Computed values

Formula & Symmetry & Case & Theory & Remark & Result & experiment \\
\hline
ScHfAg & Pnma, orthorhombic & (010)-oriented surface, slab thickness = 9.5 Å & WC & - & density of states N(E) averaged over approximately EF ± 0.2 eV 1.123 states/eV per atom & - \\
hafnium diantimonide & I4/mcm, tetragonal & (101)-oriented surface, slab thickness = 11.3 Å & r2SCAN+SOC & - & density of states N(E) averaged over approximately EF ± 0.2 eV 0.381 states/eV per atom & - \\
Ba3MoO6 & C2/m, monoclinic & substitutional Lu on the Ba site (Lu_Ba) (6-fold site), substituted fraction x = 1/12 & HSE06 & - & computed max. energy gap near EF 2.553 eV; computed gap between the highest occupied and lowest unoccupied levels 0.026 eV; total magnetic moment per cell 1 μB; maximum site-projected spin moment 0.309 μB & - \\
TaNi4Ga & C2/m, monoclinic & - & MACE-MPA-0 (machine-learned potential) & - & bulk elastic modulus 179 GPa & - \\
Sn2BO3Br & P321, trigonal & - & HSE06 & - & reciprocal of the direction-averaged inverse hole effective mass 0.977 m_0 & - \\
In3P2Sb & P2_1, monoclinic & - & LDA & - & computed gap between the highest occupied and lowest unoccupied levels 0.000 eV & - \\
Co2AgCu & I4/mmm, tetragonal & - & PBEsol+DMFT & - & maximum long-time d-shell magnetic moment in the paramagnetic phase 1.422 μB; instantaneous d-shell moment (maximum over sites) 1.776 μB & - \\
RuAl2 & Fddd, orthorhombic & substitutional Y on the Ru site (Y_Ru), substituted fraction x = 1/8 & r2SCAN & - & lattice constant a 4.820 Å; b-axis lattice constant 8.185 Å; lattice parameter c 8.889 Å; average distance from the dopant site to its 10 nearest neighbors 2.827 Å; per-atom volume change ΔV/V0 6.316 % & - \\
Cu4NiAgAl6 & I4/mmm & - & PET-OMat-S (machine-learned potential) & - & Γ-point frequency of the computational cell's topmost phonon branch 319.1 cm⁻¹ & - \\
AgAlO2 & P63/mmc & Cr substituting for Ag, 1 in 8 & LDA & doubtful: the run may have ended in a false, metastable or unconverged electronic or spin state & total magnetic moment per cell 0.000 μB; maximum site-projected spin moment 0.000 μB & - \\
Sr3HfGe2O9 & P-3m1 & Ga substituting for Ge, 1 in 6 & r2SCAN & - & maximum site-projected spin moment 0.059 μB & - \\
Cu2SiS3 & Fdd2 & (010) surface, 11.0 Å film & r2SCAN+D3(BJ)-ATM & - & ionization potential (IP) 5.36 eV & - \\
rock-salt InN & Fm-3m & neutral F interstitial, 32-atom cell & HSE06 & - & computed max. energy gap near EF 0.487 eV; computed gap between the highest occupied and lowest unoccupied levels 0.000 eV & InN (phase not stated): band gap 0.7 eV (298 K, low doping, approximate) \\
Nb4AuZnC2 & P-6m2, hexagonal & - & r2SCAN+rVV10+SOC & - & density of states N(E) averaged over approximately EF ± 0.4 eV 0.451 states/eV per atom & - \\
CrPt6Ga & P4/mmm & Al substituting for Ga, 1 in 4 & r2SCAN & - & ΔE_sub -1.05 eV & - \\
KRhTe2 & P-3m1, trigonal & substitutional Ir on the Rh site (Ir_Rh), substituted fraction x = 1/9 & HSE06 & - & ΔE_sub 0.51 eV & - \\